* Ni2YLa3 [C2/m, No. 12]: r²SCAN mean Bader basin volume (La) 32.4 Å³, mean Bader basin volume (Y) 23.9 Å³, mean Bader basin volume (Ni) 22.9 Å³
* Pd3Se [Cmcm, No. 63]: r²SCAN energy of formation -0.14 eV/atom
* Au2PdSr8 [C2/m, No. 12]: r²SCAN states at Fermi level with spin-orbit coupling 0.64 per eV per atom
* La3Cu [Cmcm]: r²SCAN shear modulus 10.9 GPa, Young's modulus 29.3 GPa, Poisson ratio 0.34, density 6.52 g/cm³, hydrostatic bulk modulus 31.2 GPa, universal anisotropy index 1.5